PET-MAD-S 1.6 (machine-learned potential) run on NbZn2Sn in P4/mmm finished: average volume per atom = 17.1 Å^3/atom